At the PBEsol level, Pd2AuIn (#225) (at 5 GPa) shows a DOS within ~0.2 eV of EF of 0.371 states/eV per atom and a mean carrier speed at the Fermi energy of 9.178 10⁵ m/s.

According to PBE, CuNi3Sn2Bi (#8) has a DOS within ~0.2 eV of EF of 0.575 states/eV per atom.

According to PBE, AlBAs2 (#8) has a DOS within ~0.2 eV of EF of 0.150 states/eV per atom.

At the r²SCAN+rVV10 level, NbVS2Se2 (P3m1) (at 1.5 GPa) shows a DOS within ~0.2 eV of EF of 0.460 states/eV per atom, a spin polarisation of the electronic states near the Fermi level of 10.42 % and a largest local magnetic moment (spin contribution) of 1.014 Bohr magnetons.

According to PBE, ordered Hf0.75Zr0.25N (#166) (+3% biaxial strain in the (10-10) plane, other dimensions held) has a DOS within ~0.2 eV of EF of 0.316 states/eV per atom, an E_strain of 37.54 meV per atom and an average in-plane stress (σxx + σyy)/2 (tensile > 0) of 16.01 GPa.

According to WC, L10 PtZn (+0.5% biaxial strain in the (001) plane) has a DOS within ~0.2 eV of EF of 0.217 states/eV per atom and a mean carrier speed at the Fermi energy of 11.10 10⁵ m/s.

At the PBEsol level, TaMoCuAl5 (#123) (-3% biaxial strain in the (001) plane) shows a DOS within ~0.2 eV of EF of 0.303 states/eV per atom, an E_strain of 31.60 meV per atom and an average in-plane stress (σxx + σyy)/2 (tensile > 0) of -12.12 GPa.

At the SCAN level, Cu4MgPb (#187) (at 10 GPa) shows a DOS within ~0.2 eV of EF of 0.157 states/eV per atom.

According to LDA, B33 ZrNi (at 10 GPa) has a DOS within ~0.2 eV of EF of 0.699 states/eV per atom and a mean carrier speed at the Fermi energy of 3.184 10⁵ m/s.

According to rSCAN, VSi (Cmmm) (on the lattice of TiSi) has a DOS within ~0.2 eV of EF of 0.875 states/eV per atom.

At the r²SCAN level, VMoH (Cm) (on the lattice of TiMoH) shows a DOS within ~0.2 eV of EF of 0.479 states/eV per atom and a mean carrier speed at the Fermi energy of 4.282 10⁵ m/s.

According to PBE, copper aluminum oxide (#99) (remark: doubtful) has a DOS within ~0.2 eV of EF of 0.284 states/eV per atom.

According to PBEsol, MoH (#131) has a DOS within ~0.2 eV of EF of 0.543 states/eV per atom and a mean carrier speed at the Fermi energy of 5.001 10⁵ m/s.

At the PBEsol level, IrCo2 (P-3m1) (at 10 GPa) (remark: not the ground state) shows a DOS within ~0.2 eV of EF of 1.308 states/eV per atom, a mean carrier speed at the Fermi energy of 3.236 10⁵ m/s, a spin polarisation of the electronic states near the Fermi level of -13.71 % and a largest local magnetic moment (spin contribution) of 1.537 Bohr magnetons.

At the PW91 level, ordered Ta0.5Nb0.5N (#51) (-1% uniaxial strain along [010]) shows a DOS within ~0.2 eV of EF of 0.180 states/eV per atom.

At the LDA level, MnFeCo6 (#123) (-1.6% uniaxial strain along [110]) shows a DOS within ~0.2 eV of EF of 1.547 states/eV per atom, a spin polarisation of the electronic states near the Fermi level of 25.42 %, a largest local magnetic moment (spin contribution) of 1.928 Bohr magnetons, an E_strain of 3.823 meV per atom and a uniaxial stress (tension positive) of -7.986 GPa.